Calculations on Tl2PbBr2F2 in No. 139 with r²SCAN+rVV10 yield an energy above the ground-state hull of 80 meV/atom, a cohesive energy E_c of 3.37 eV per atom, a mass density of 7.14 g cm⁻³ and a formation enthalpy with spin-orbit coupling of -1.476 eV per atom.